{"compound": "LiTl2BiBr6", "space_group": "P21/c", "method": "r2SCAN+rVV10", "average volume per atom [Å3/atom]": 31.0}